## As1 Hg1 P1 (C2221)
r2SCAN+rVV10 results
density: 7.15 g/cm3
energy above the lowest-energy combination of other phases: 27 meV/atom
E_coh: 2.42 eV per atom